First-principles data

Ti2Re2Se7Te (space group #6)
functional: r²SCAN+rVV10
remark: doubtful: it includes the strain energy of another functional's geometry
formation energy from the elements: -0.65 eV/atom

NbTiAl10 (space group #149)
functional: PBEsol
formation energy from the elements: -0.20 eV/atom

Na2Fe2B2O7 (space group #163)
functional: PBE+U
formation energy from the elements: -2.24 eV/atom

ordered Sc0.5Ga0.5N (space group #123)
functional: PBEsol
formation energy from the elements: -1.02 eV/atom

lead indium tantalate (Pb2InTaO6) (space group #123)
functional: PBE
formation energy from the elements: -1.76 eV/atom

YSc4AlN6 (space group #5)
functional: PBE
formation energy from the elements: -1.63 eV/atom

ordered TiS1.5Te0.5 (space group #156)
functional: LDA
remark: doubtful: it includes the strain energy of another functional's geometry
formation energy from the elements: -1.13 eV/atom

Al3Ga2PAs4 (space group #160)
functional: PET-OMat-S (machine-learned potential)
formation energy from the elements: -0.44 eV/atom

Y3Sc2AlN6 (space group #156)
functional: PBEsol
formation energy from the elements: -1.75 eV/atom

In4Al2As5Sb (space group #8)
functional: LDA
remark: doubtful: it includes the strain energy of another functional's geometry
formation energy from the elements: -0.24 eV/atom

IrRh2NiAl4 (space group #25)
functional: LDA
remark: doubtful: it includes the strain energy of another functional's geometry
formation energy from the elements: -0.96 eV/atom

CSi3O8 (space group C2/m)
functional: PBEsol
formation energy from the elements: -1.93 eV/atom

Li2BiAsO6 (space group P4/m)
functional: LDA
formation energy from the elements: -1.41 eV/atom

ordered Hf0.8Zr0.2O2 (space group #12)
functional: PBE
remark: doubtful: it includes the strain energy of another functional's geometry
formation energy from the elements: -3.37 eV/atom

NiCuSn3 (space group #156)
functional: PET-OMat-S (machine-learned potential)
formation energy from the elements: 0.01 eV/atom

InSbSeTe2, sheet
functional: PBEsol
remark: doubtful: it includes the strain energy of another functional's geometry
formation energy from the elements: -0.22 eV/atom

TiPt3S4Se4 (space group P2/m)
functional: r²SCAN+rVV10
remark: doubtful: it includes the strain energy of another functional's geometry
formation energy from the elements: -0.63 eV/atom

Pb3SSe2 (space group #71)
functional: LDA
formation energy from the elements: -0.54 eV/atom

Zr2TiO6 (space group I4/mmm)
functional: SevenNet-l3i5 (machine-learned potential)
formation energy from the elements: -3.08 eV/atom

Zr3Pb3C4Ge2 (space group #156)
functional: rev-vdW-DF2
formation energy from the elements: 0.50 eV/atom

La2YAlO6 (space group P4/mmm)
functional: r2SCAN
formation energy from the elements: -3.43 eV/atom

ZrWN2 (space group #187)
functional: MACE-MPA-0 (machine-learned potential)
formation energy from the elements: -0.77 eV/atom

cubic perovskite KMnF3 (space group Pm-3m)
functional: PBE
remark: doubtful: it includes the strain energy of another functional's geometry
formation energy from the elements: -2.86 eV/atom

VMoSe2Te2 (space group #187)
functional: rev-vdW-DF2
formation energy from the elements: -0.45 eV/atom